Computed values

Compound & Symmetry & Case & Theory & Result \\
\hline
strontium niobium oxide (Sr$_4$Nb$_4$O$_{11}$) & P4/mmm, No. 123 & (001)-oriented surface & r2SCAN & work function φ 2.2 eV \\
barium manganese germanide (BaMn$_2$Ge$_2$) & I4/mmm, No. 139 & - & r2SCAN & formation enthalpy -0.5 eV atom⁻¹ \\